{"formula": "monoclinic SiS3", "sg": "No. 8", "xc": "r2SCAN+rVV10", "formation energy per atom [eV atom⁻¹]": -0.5}